{"formula": "Ge", "case": "zinc in an interstitial position, at the measured lattice, charge +1, spin 1/2, about Td symmetry, nucleus: Ge with 4 Ge at 2.45 Å, 7.36 Å from the atom with the most spin, mean of 4 alike", "xc": "HSE06", "remark": "probably depends on the cell's size; the isotropic part lacks core polarization", "⁷³Ge isotropic HF parameter a [MHz]": -1.54, "uniaxial part (A∥ − A_iso)/2 of the Ge-73 hyperfine tensor [MHz]": -0.03}